We ran r2SCAN meta-GGA on Sb2O2Se (space group #71) (P = 0.5 GPa) and found that its volume is 20.6 Å³ per atom.
When TaMoSi3C5 (space group #156) is calculated with WC (remark: doubtful: it includes the strain energy of another functional's geometry), the energy of formation is 0.02 eV per atom.
We ran MS2 on CuAgAl2Te4 (space group #40) (remark: doubtful: it includes the strain energy of another functional's geometry) and found that its energy relative to the I-4 order is 62.32 meV/atom.
When Ba2Ca4TiO8 (space group #139) is calculated with rigid-ion Morse (force field), the lowest optical phonon at the zone centre (negative if imaginary) is 74.39 cm⁻¹.